{"compound": "orthorhombic AlGe2AsO8", "space_group": "Immm", "method": "r²SCAN+rVV10", "net magnetization [Bohr magnetons per atom]": 0.00}